Computed values

Slack's formula on r2SCAN's elastic constants gives Ca$_2$GeP$_4$Sn$_3$ (space group R$\bar{3}$m, no. 166) a lattice thermal conductivity at 300 K by Slack's formula of 5.4 W/(m K).

Slack's formula on r2SCAN's elastic constants predicts that CuGaSSe (space group I2$_1$2$_1$2$_1$, no. 24) has a lattice thermal conductivity at 300 K by Slack's formula of 4.5 W/(m K).